Q: What does a collision-limit estimate on r2SCAN-D4//PBE0-D3(BJ) give for the gas-phase reaction Y(tBu)Cl2 → YCl2 + tBu (remark: not checked against measurements)?
A: The maximum possible log10 k∞ at 200 °C, k∞ in s⁻¹ is -5.5, the maximum possible log10 k∞ at 300 °C, k∞ in s⁻¹ is -1.2 and the maximum possible log10 k∞ at 400 °C, k∞ in s⁻¹ is 1.8.

Q: What does a collision-limit estimate on PBE0-D3(BJ) give for the gas-phase reaction LaCp2(NiPr2) → LaCp2 + NiPr2 (remark: not checked against measurements)?
A: The maximum possible log10 k∞ at 200 °C, k∞ in s⁻¹ is -17.0, the maximum possible log10 k∞ at 300 °C, k∞ in s⁻¹ is -10.5 and the maximum possible log10 k∞ at 400 °C, k∞ in s⁻¹ is -6.0.